| formula | space group | method | volume [Å³ per atom] |
|---|---|---|---|
| tetragonal GeO4PdRb2 | P4_2/m, #84 | r2SCAN | 17.3 |